First-principles data

Q: What does HISS give for the AlIn2As3(10-10) surface [P63mc] (slab thickness = 10.9 Å)?
A: The ionization potential (IP) is 5.54 eV.

Q: What does HISS give for the (001) surface of SiGe [P4122] (9.7 Å film, hydrogen-capped)?
A: The ionization potential (IP) is 5.52 eV.

Q: What does DFT (LDA) give for the InGaAs2(110) surface [Pmc21] (slab thickness = 10.7 Å)?
A: The ionization potential (IP) is 5.10 eV.

Q: What does DFT (PBEsol) give for the LaRb2CsF6(010) surface [C2/m] (slab thickness = 14.0 Å)?
A: The ionization potential (IP) is 6.83 eV.

Q: What does HISS+SOC give for the PtCa2O4(100) surface [Pbam] (slab thickness = 8.6 Å)?
A: The ionization potential (IP) is 5.71 eV.

Task: estimate the DFT (LDA) result for the Cd3MgSTe3(11-20) surface [R3m] (slab thickness = 8.9 Å).
Answer: ionization potential (IP) 5.67 eV

Q: What does DFT (r2SCAN) give for the CaRbCl3(11-20) surface [R3c] (slab thickness = 11.3 Å)?
A: The ionization potential (IP) is 7.39 eV.

Task: estimate the hybrid DFT (HSE06) result for a neutral Sn-on-Pt antisite (site 1 of 2) in a sheet of Pt3SnS8 (36-atom supercell).
Answer: ionization potential (IP) 6.89 eV

Task: estimate the DFT (PBEsol) result for the AuCsSe2S(001) surface [C2/c] (slab thickness = 7.0 Å).
Answer: ionization potential (IP) 4.91 eV

Task: estimate the hybrid DFT (HSE06) result for the ZnSrBaP2(110) surface [Cmc21] (slab thickness = 8.2 Å).
Answer: ionization potential (IP) 3.18 eV

Task: estimate the DFT (PBEsol) result for the Al2PAs(100) surface [Pmn21] (slab thickness = 9.8 Å).
Answer: ionization potential (IP) 5.62 eV

Q: What does r2SCAN+D3(BJ) give for a sheet of Pt4ZrS5Se5 [Cm] (1L) (remark: doubtful)?
A: The ionization potential (IP) is 5.97 eV.

Q: What does hybrid DFT (HSE06) give for the ZnCdS2(110) surface [Pmn21] (slab thickness = 3.4 Å)?
A: The ionization potential (IP) is 6.52 eV.

Task: estimate the DFT (LDA) result for the (100) surface of ScIn3AlN5 [Imm2] (3.4 Å film).
Answer: ionization potential (IP) 4.83 eV

Q: What does DFT (PBEsol) give for the Hf3N4(11-20) surface [R-3m] (slab thickness = 5.1 Å)?
A: The ionization potential (IP) is 3.26 eV.

Q: What does DFT (r2SCAN) give for a (010) film of Ga3PAs2 (t_film ≈ 10 Å, surface ∥ parent {10-10}_hex)?
A: The ionization potential (IP) is 5.12 eV.